When an oxygen atom occupying a nitrogen lattice site (ON) in tungsten mononitride (P63mc) (sublattice concentration 1/18) is calculated with r2SCAN meta-GGA, the substitution energy is -1.97 eV. When substitutional bromine (BrTe) in tellurium (P3121) (sublattice concentration 1/27) is calculated with DFT (PBE), the substitution energy is -0.10 eV. We ran DFT (PBEsol) on a niobium atom occupying a titanium lattice site (NbTi) in TiAl2 (I41/amd) (sublattice concentration 1/8) and found that its substitution energy is 0.26 eV. When a phosphorus atom occupying a sulfur lattice site (PS) in pyrite cobalt disulfide (sublattice concentration 1/16) is calculated with DFT (PBEsol), the substitution energy is -0.47 eV. We ran DFT-LDA on a carbon atom occupying a germanium lattice site (CGe) (next to 2 Si and 2 Sn) in SnSi2Ge3 (Cm) (+2.4% (001) epitaxial strain, dopant fraction 1/15) (remark: doubtful: it includes the strain energy of another functional's geometry) and found that its substitution energy is 2.09 eV. When a phosphorus atom occupying an oxygen lattice site (PO) (next to 2 Zr) in Ba2HfZrO6 (P4/mmm) (sublattice concentration 1/18) is calculated with RPBE (remark: doubtful: it includes the strain energy of another functional's geometry), the substitution energy is 7.16 eV. We ran PET-OMat-S (machine-learned potential) on an antimony atom occupying a silicon lattice site (SbSi) in Mg2SnSiN4 (I-4) (+3% (001) epitaxial strain, dopant fraction 1/4) and found that its substitution energy is 4.31 eV. When a niobium atom occupying a titanium lattice site (NbTi) in cubic STO (sublattice concentration 1/8) is calculated with DFT (PBEsol) (remark: doubtful: it includes the strain energy of another functional's geometry), the substitution energy is 1.17 eV. We ran DFT (PBEsol) on a tin atom occupying a gallium lattice site (SnGa) (site 2 of 3) in ordered In0.5Ga0.5N (Cm) (sublattice concentration 1/9) and found that its substitution energy is 1.55 eV. We ran r2SCAN meta-GGA on a germanium atom occupying a silicon lattice site (GeSi) (next to 1 Co, 6 Ni and 6 Si) in CoNi3Si4 (R3) (sublattice concentration 1/16) and found that its substitution energy is 0.87 eV. When a gold atom occupying a cobalt lattice site (AuCo) (site 2 of 2) in NbMoCo6 (P-6m2) (sublattice concentration 1/18) is calculated with r2SCAN meta-GGA (remark: doubtful: the cells may be in different spin or electronic states, so their differences needn't come from the stated change), the substitution energy is -0.14 eV. When Ni substituting for Pt (site 4 of 4) in Zr3TiPt4Si4 (Pm) (1 in 8) is calculated with r2SCAN meta-GGA, the substitution energy is 0.79 eV. When a lead atom occupying an antimony lattice site (PbSb) (site 2 of 2) in ordered Sb2Se1.5Te1.5 (P-1) (sublattice concentration 1/12) is calculated with LAK (remark: doubtful: it includes the strain energy of another functional's geometry), the substitution energy is -0.71 eV. We ran SevenNet-l3i5 (machine-learned potential) on an antimony atom occupying a tellurium lattice site (SbTe) (next to 6 Ge) in Sc2Ge2Te5 (P-3m1) (sublattice concentration 1/20) (remark: doubtful: it includes the strain energy of another functional's geometry) and found that its substitution energy is 0.70 eV. When Zn substituting for Li in α-LiAlO2 (R-3m) (1 in 16) is calculated with DFT-LDA, the substitution energy is 5.95 eV. We ran DFT-LDA on a boron atom occupying a silicon lattice site (BSi) in zinc silicon nitride (R3m) (sublattice concentration 1/7) (remark: doubtful: it includes the strain energy of another functional's geometry) and found that its substitution energy is 1.17 eV. When a bismuth atom occupying a manganese lattice site (BiMn) in Rb2MnS2 (Ibam) (sublattice concentration 1/6) is calculated with DFT (PBE) (remark: not the ground state), the substitution energy is 1.87 eV. When a bismuth atom occupying a selenium lattice site (BiSe) (next to 1 Pt and 2 Sn) in SnPtSe4 (P2/m) (sublattice concentration 1/16) is calculated with rev-vdW-DF2, the substitution energy is 0.96 eV. We ran SevenNet-0 (machine-learned potential) on a tungsten atom occupying a molybdenum lattice site (WMo) in LiMoC2 (R-3m) (sublattice concentration 1/7) and found that its substitution energy is 0.17 eV. When Pb substituting for Bi in NdBi2O4Br (P4/mmm) (1 in 8) is calculated with DFT (PBEsol), the substitution energy is -0.07 eV. When a copper atom occupying a cadmium lattice site (CuCd) in rock-salt cadmium sulphide (sublattice concentration 1/16) is calculated with MACE-MPA-0 (machine-learned potential), the substitution energy is 1.38 eV. When Sb substituting for Ge (site 6 of 6) in SiGe (P1) (1 in 24) is calculated with PET-MAD-S 1.6 (machine-learned potential), the substitution energy is 0.73 eV. When an indium atom occupying an aluminum lattice site (In(Al)) in vanadium aluminum carbide MAX phase (P63/mmc) (sublattice concentration 1/8) is calculated with DFT (PBEsol) (remark: doubtful: it includes the strain energy of another functional's geometry), the substitution energy is 0.75 eV. When a sulfur atom occupying a carbon lattice site (SC) in Ta4CN (P-3m1) (sublattice concentration 1/4) is calculated with DFT (PBEsol) (remark: doubtful), the substitution energy is 1.97 eV. When a phosphorus atom occupying a silicon lattice site (PSi) (next to 4 Mo, 5 Si and 1 W) in WMo2Si6 (C222) (sublattice concentration 1/24) is calculated with r2SCAN+D3(BJ)-ATM, the substitution energy is 1.23 eV. We ran MACE-MPA-0 (machine-learned potential) on In substituting for C in CSi7 (Pmm2) (1 in 4) and found that its substitution energy is -0.37 eV. When an oxygen atom occupying a carbon lattice site (OC) in Hf2CH (R-3m) (sublattice concentration 1/7) is calculated with SevenNet-l3i5 (machine-learned potential), the substitution energy is -2.11 eV. When substitutional platinum (PtCo) in alpha-cobalt (P63/mmc) (sublattice concentration 1/36) is calculated with MACE-MPA-0 (machine-learned potential), the substitution energy is -0.12 eV. We ran DFT (PBE) on Si substituting for As in Al6AsP2Sb3 (Cm) (1 in 4) (remark: doubtful) and found that its substitution energy is 1.35 eV. We ran DFT (PBEsol) on a manganese atom occupying a copper lattice site (MnCu) in delafossite cuprous aluminate (R-3m) (sublattice concentration 1/7) and found that its substitution energy is 0.37 eV. When P substituting for Te (site 1 of 2) in Cu4SeTe3 (P-6m2) (1 in 12) is calculated with DFT (PBE) (remark: doubtful: it includes the strain energy of another functional's geometry), the substitution energy is 0.40 eV. We ran DFT (PBEsol) on a lead atom occupying a bismuth lattice site (Pb(Bi)) (site 2 of 2) in Bi2VAsO8 (C2) (sublattice concentration 1/4) (remark: doubtful: it includes the strain energy of another functional's geometry) and found that its substitution energy is 1.36 eV.